Crystal & Symmetry & System & Functional & Remark & Result \\
\hline
CaTl2As2 & P63/mmc & - & HSE & - & calculated Eg 0.00 eV \\
Cd4SSe2Te & No. 25 & under 2 GPa & WC & - & calculated minimum direct band gap 0.350 eV \\
C18H8N4S2 & No. 12 & under 1 GPa & HSE06+D3(BJ) & - & calculated minimum direct band gap 1.681 eV \\
FeTi2Si2 & P4/mbm & on the lattice of FeTi2Ge2 & WC & - & calculated Eg 0.00 eV \\
PbSrBa & No. 129 & - & PET-OMat-S (machine-learned potential) & without LO-TO splitting & highest Γ-point phonon frequency 123 cm⁻¹ \\
Ba2Zn2PBiO & No. 8 & - & HSE & - & cell volume per atom 24.5 Å^3/atom \\
HfNi4Cd & F-43m & - & SevenNet-l3i5 (machine-learned potential) & - & bulk modulus 195 GPa \\
GaCu2AuS4 & No. 40 & - & r²SCAN & - & DOS within ~0.4 eV of EF 0.558 states/eV per atom; energy difference ΔE with respect to the I-42m ordered configuration 3.878 meV atom⁻¹ \\
Co5Ru3 & No. 25 & - & BEEF-vdW & - & calculated Eg 0.00 eV \\
Pt2TaLi & No. 123 & - & MACE-MPA-0 (machine-learned potential) & - & bulk modulus 121 GPa \\
Pd3Sn7 & Im-3m & - & rev-vdW-DF2 & - & DOS within ~0.4 eV of EF 0.516 states/eV per atom \\
Pb3In3Ir4 & No. 10 & - & HSE & - & cell volume per atom 20.5 Å^3/atom \\
Fe2K6O5 & No. 8 & -0.8% axial strain in the [001] direction & HSE & doubtful: the cell may not be fully relaxed & largest single-site spin moment (m_max) 3.570 μ_B; energy difference ΔE with respect to the unstrained lattice 0.249 meV atom⁻¹ \\
Hf2TiWMoN5 & No. 44 & - & GGA-PBEsol & - & cell volume per atom 10.4 Å^3/atom \\
TaRu4Ge3 & I4/mmm & - & r²SCAN & - & cell volume per atom 14.3 Å^3/atom \\
CClN & No. 59 & under 4.5 GPa & HSE06+D3 & - & distance from nitrogen to the furthest atom in its first coordination sphere 1.155 angstrom; volume change -25.68 % \\